Simulation summary

## monoclinic Ti3NbAl8 intermetallic (Cm)
MACE-MPA-0 (machine-learned potential) results
shear modulus (VRH average): 77.78 GPa
modulus of elasticity (Hill average): 195.0 GPa
maximum zone-centre phonon frequency ω_max of the modelled cell: 380.5 cm^-1
energy relative to the composition-weighted average of TiAl2 and NbAl2 in their Cmmm forms: -7.872 meV atom⁻¹
Poisson's ratio νH in the Hill approximation: 0.254
polycrystalline P-wave velocity: 7.722 km s⁻¹

## cubic MgPd2Cu intermetallic (Fm-3m), (110) slab, 4.3 Å slab
LDA results
workfunction: 4.40 eV

## tetragonal C1 Hf4 N3 (110) surface (P4/mmm), 9.1 Å slab
r2SCAN+D3(BJ)+SOC results
remark: doubtful: it includes the strain energy of another functional's geometry
surface formation energy: 2.03 J m-2

## cubic B3 Ga1 N4 (P-43m)
PBEsol+D3 results
incompressibility: 324 GPa

## hexagonal Ca3PdIn3Sn2 intermetallic (P-62m), (10-10) slab, 13.1 Å slab
HSE06 results
remark: doubtful
near-Fermi-level density of states (DOS, window half-width ≈ 0.2 eV): 0.411 states/eV per atom

## tetragonal NiIn6 intermetallic (P4/mmm), substitutional Pb on the In site (Pb_In) (site 3 of 3), sublattice concentration 1/24
PET-OMAD-S (machine-learned potential) results
remark: doubtful: the cells may differ in a second way, such as a distortion that only some of them made, so their differences needn't come from the stated change
substitutional energy: 0.27 eV

## rhombohedral MnCo2Al4 intermetallic (R-3m), neutral Co antisite on the Mn site (Co_Mn), calculated in a cell of 42 atoms
r²SCAN results
near-Fermi-level density of states (DOS, window half-width ≈ 0.4 eV): 0.449 states/eV per atom
spin polarization around the Fermi energy: -0.65 %
cell spin magnetic moment: 3.389 Bohr magnetons
maximum local spin moment: 3.271 Bohr magnetons

## tetragonal yttrium iron germanide YFeGe (I4/mmm)
PBEsol results
near-Fermi-level density of states (DOS, window half-width ≈ 0.4 eV): 0.706 states/eV per atom
spin polarization around the Fermi energy: -17.08 %
maximum local spin moment: 0.385 Bohr magnetons

## KCN (Pmmn), (001) surface, 15.8 Å film
r2SCAN+rVV10 results
remark: doubtful: it includes the strain energy of another functional's geometry
surface formation energy: 0.36 J m-2

## orthorhombic silver indium sulfide AgInS2 (100) surface (Pmn21), 4.1 Å slab
HSE06 results
ionization potential: 6.17 eV

## CaSc2Zn9 (C2/m), Al substituting for Zn (site 2 of 3), 1 in 27
r²SCAN results
substitutional energy: 0.00 eV

## tetragonal strontium ruthenium silicide SrRuSi3 (I4mm), neutral Si antisite on the Ru site (Si_Ru), calculated in a cell of 25 atoms
AM05 results
near-Fermi-level density of states (DOS, window half-width ≈ 0.4 eV): 0.395 states/eV per atom

## HfNb6Mo2 intermetallic, film, in (001) orientation,, ~9 Å thick, indexed on the ordered crystal's axes
PBEsol results
computed bandgap energy: 0.00 eV

## triclinic cesium tin gallium fluoride CsSnGaF6 (P1), neutral H at an interstitial site (H_i), calculated in a cell of 27 atoms
DD-r2SCANH results
remark: doubtful
computed max. energy gap near EF: 4.429 eV

## monoclinic VAu intermetallic (P21/m), (010) slab, 5.5 Å slab
r²SCAN results
near-Fermi-level density of states (DOS, window half-width ≈ 0.2 eV): 0.733 states/eV per atom

## AlB3N2P2 (Cm)
TASK results
50th-percentile optical transition energy: 7.053 eV

## LiVSe2 (R3m), Mg substituting for V, 1 in 7
r²SCAN results
a-axis length: 3.597 Å
unit-cell edge length c: 20.00 Å
average nearest-neighbor distance at the 6-coordinate dopant site: 2.716 Å
volume change per atom: 10.15 %

## tetragonal cadmium tin arsenide CdSnAs2 (P-4m2), neutral vacancy on the Sn sublattice (V_Sn), 32-atom supercell, referenced to the pure elements
HSE06 results
remark: doubtful: it includes the strain energy of another functional's geometry
E_f: 4.35 eV

## tetragonal Br1 H2 I1 Sr2 (P4mm), neutral I antisite on the Br site (I_Br), 24-atom supercell, referenced to the pure elements
PET-OMat-S+D3(BJ) (machine-learned potential) results
E_f: 0.68 eV

## Ba2Nb5O9 (P4/mmm), Hf substituting for Nb (4-fold site), 20% Hf
SCAN+rVV10 results
near-Fermi-level density of states (DOS, window half-width ≈ 0.4 eV): 0.241 states/eV per atom

## monoclinic beryllium phosphide BeP2 (C2/c), substitutional Sc on the Be site (Sc_Be) (site 2 of 2), sublattice concentration 1/8
LDA results
computed max. energy gap near EF: 0.426 eV
computed energy of the lowest unoccupied state relative to the highest occupied state: 0.000 eV

## tetragonal AuAg4 intermetallic (I4/mmm), (101) slab, 8.5 Å slab
MS-B86bl results
remark: doubtful: it includes the strain energy of another functional's geometry
surface formation energy: 0.97 J m-2

## spinel Mg2VO4, substitutional Au on the Mg site (Au_Mg), sublattice concentration 1/8
PBEsol results
near-Fermi-level density of states (DOS, window half-width ≈ 0.4 eV): 0.339 states/eV per atom
spin polarization around the Fermi energy: 91.41 %
cell spin magnetic moment: 3 Bohr magnetons
maximum local spin moment: 0.593 Bohr magnetons

## tetragonal Ta2Al intermetallic (I41/amd), (001) slab, 6.5 Å slab
HSE06 results
remark: doubtful: it includes the strain energy of another functional's geometry
surface formation energy: 2.27 J m-2

## tetragonal Fe4Pd4Ni intermetallic (I4/mmm), (001) slab, 7.2 Å slab
HISS results
remark: doubtful: it includes the strain energy of another functional's geometry
surface formation energy: 1.45 J m-2

## Ni3Sn (P63/mmc), Ta substituting for Ni, 1 in 18
r²SCAN results
near-Fermi-level density of states (DOS, window half-width ≈ 0.4 eV): 0.720 states/eV per atom

## rhombohedral rubidium bismuth fluoride RbBiF6 (R-3)
HSE06 results
remark: doubtful: it includes the strain energy of another functional's geometry
enthalpy of formation: -2.25 eV atom⁻¹

## cubic magnesium cadmium sulfide Mg3CdS4 (P-43m), substitutional Hg on the Cd site (Hg_Cd), sublattice concentration 1/8
r²SCAN results
substitutional energy: 1.21 eV

## tetragonal Hf3TaMn4 intermetallic (P4/mmm), substitutional Nb on the Ta site (Nb_Ta), sublattice concentration 1/4
r²SCAN results
remark: doubtful: two programs disagree under PBEsol
near-Fermi-level density of states (DOS, window half-width ≈ 0.4 eV): 0.885 states/eV per atom
cell spin magnetic moment: 9.597 Bohr magnetons
maximum local spin moment: 1.674 Bohr magnetons

## tetragonal TiTaCo2Al4 intermetallic (P4mm)
WC results
near-Fermi-level density of states (DOS, window half-width ≈ 0.4 eV): 0.699 states/eV per atom

## La9Ga4 (I4/m), (101) surface, 9.3 Å film
HSE12s results
near-Fermi-level density of states (DOS, window half-width ≈ 0.2 eV): 0.937 states/eV per atom

## orthorhombic UPd2Ga intermetallic (Pnma), substitutional Nb on the U site (Nb_U), 25% Nb doping
HSE06 results
near-Fermi-level density of states (DOS, window half-width ≈ 0.4 eV): 0.427 states/eV per atom
spin polarization around the Fermi energy: 2.90 %
cell spin magnetic moment: 6.006 Bohr magnetons
maximum local spin moment: 2.021 Bohr magnetons